First-principles data

1. gahnite (Al2O4Zn), -0.5% uniaxial strain along [110]: LAK CBM effective mass 0.38 m_0
2. RbCl2 (I4/mmm): HSE06 hybrid DFT CBM effective mass 1.43 m_0
3. CsO8ScSe2 (P-3m1): HSE06 hybrid DFT CBM effective mass 0.62 m_0
4. 3C-SiC (F-43m), +2% biaxial strain in the (111) plane, other dimensions held: GFN1-xTB (tight binding) CBM effective mass 0.44 m_0 [experiment: unstrained SiC (zincblende, F-43m): electron mass 0.31 m_e]
5. C6H6N2O2 (Pna21): PBEsol+D3(BJ) CBM effective mass 3.14 m_0
6. BrCd2Cl3O4Pb4 (P1), +1.5% biaxial strain in the (010) plane: r2SCAN+rVV10+SOC CBM effective mass 0.52 m_0
7. C4H7N3Se2 (P21/c): HSE06+D3 (remark: doubtful: the cells may differ in a second way, such as a distortion that only some of them made, so their differences needn't come from the stated change) CBM effective mass 0.59 m_0
8. C4H4GaI3N2 (P-1), -0.8% biaxial strain in the (001) plane: HSE06+D3(BJ) CBM effective mass 5.72 m_0
9. AgNbO4Zn (I-4): DFT (PBEsol) CBM effective mass 0.61 m_0
10. NiO2Zn (Pmmm): LDA+U CBM effective mass 0.25 m_0
11. C6H8I2N2Ni (P2/c): rVV10 CBM effective mass 1.76 m_0
12. LiNaPb2S3 (Cm): rMS-RPBEl CBM effective mass 0.42 m_0